tetragonal intermetallic BaAgGa (space group P4/nmm, no. 129)
functional: GGA-PBEsol
density of states within about 0.2 eV of the Fermi energy: 0.781 states/eV per atom
arithmetic mean of the Voigt and Reuss shear moduli: 11.53 GPa
E_VRH: 30.10 GPa
elastic modulus C11: 58.80 GPa
elastic modulus C12: 13.73 GPa
elastic modulus C13: 19.88 GPa

In4GaSb3As2 (space group R3m)
functional: r²SCAN
density of states within about 0.2 eV of the Fermi energy: 0.029 states/eV per atom

rhombohedral gold nickel oxide AuNiO₂ (space group R3̄m, no. 166)
functional: GGA-PBEsol
density of states within about 0.2 eV of the Fermi energy: 0.535 states/eV per atom
average Fermi velocity: 2.830 10⁵ m/s
spin polarization around the Fermi energy: 61.91 %
largest atomic spin magnetic moment: 0.704 μ_B

tetragonal intermetallic NbVAu₂ (space group P4/mmm, no. 123), +1.5% (110) biaxial strain
functional: HSE
density of states within about 0.2 eV of the Fermi energy: 0.633 states/eV per atom
average Fermi velocity: 4.279 10⁵ m/s
strain energy: 2.575 meV per atom
average in-plane stress (tensile positive): 3.152 GPa

MgLaScCd (space group F-43m)
functional: HSE
density of states within about 0.2 eV of the Fermi energy: 0.858 states/eV per atom
average Fermi velocity: 3.154 10⁵ m/s

cubic intermetallic ScIr₂In (space group Fm3̄m, no. 225)
functional: PBEsol+SOC
density of states within about 0.2 eV of the Fermi energy: 0.224 states/eV per atom
average Fermi velocity: 3.701 10⁵ m/s

monoclinic ordered Zr₂In₀.₅Ga₀.₅ (space group C2/m, no. 12)
functional: r2SCAN+SOC
density of states within about 0.2 eV of the Fermi energy: 0.644 states/eV per atom

SrCaMg4Si2Sn2 (space group Amm2)
functional: r2SCAN+D3(BJ)
density of states within about 0.2 eV of the Fermi energy: 0.282 states/eV per atom

B2 CoAl (space group Pm-3m), +3.6% shear strain between [110] and [001]
functional: DFT-LDA
density of states within about 0.2 eV of the Fermi energy: 0.504 states/eV per atom
average Fermi velocity: 3.076 10⁵ m/s
strain energy: 7.201 meV per atom
shearing stress: 5.877 GPa

L1₁-ordered PtCu, under an applied pressure of 3 GPa
functional: GGA-PBEsol
density of states within about 0.2 eV of the Fermi energy: 0.423 states/eV per atom
average Fermi velocity: 7.420 10⁵ m/s

anti-CdI2-type dititanium monoxide
functional: HSE
density of states within about 0.2 eV of the Fermi energy: 0.227 states/eV per atom
average Fermi velocity: 6.007 10⁵ m/s

HfNi2Si2 (space group I4/mmm)
functional: TM
density of states within about 0.2 eV of the Fermi energy: 0.537 states/eV per atom

hexagonal scandium indium nitride Sc₂InN (space group P6₃/mmc, no. 194)
functional: AM05
density of states within about 0.2 eV of the Fermi energy: 0.552 states/eV per atom

K3ZnF6 (space group P-1), -3% biaxial strain in the (001) plane
functional: r²SCAN
remark: doubtful: a missing or small moment may come from starting with too little spin, or none
density of states within about 0.2 eV of the Fermi energy: 0.996 states/eV per atom

orthorhombic titanium hafnium tungsten nitride TiHfW₂N₄ (space group Pmm2, no. 25)
functional: rSCAN
density of states within about 0.2 eV of the Fermi energy: 0.245 states/eV per atom
spin polarization around the Fermi energy: -25.99 %
largest atomic spin magnetic moment: 0.211 μ_B

cubic tantalum silicide TaSi (space group P2₁3, no. 198)
functional: OFR2
density of states within about 0.2 eV of the Fermi energy: 0.313 states/eV per atom